First-principles data

PBEsol run on zinc-blende ZnSe, -2% biaxial strain in the (111) plane finished: cell length a = 5.581 Å, theoretical density = 5.519 g cm⁻³, mean nearest-neighbour distance = 2.413 Å, min. Zn–1NN distance = 2.413 Å, largest Zn–ligand distance in the first coordination shell = 2.430 Å, ε⊥ (normal to the (111) plane) = 1.374 %; vs experiment: unstrained ZnSe (F-43m): density 5.27 g/cm³ (Irtran 4); unstrained ZnSe (zincblende (B3), F-43m): a = 5.666 Å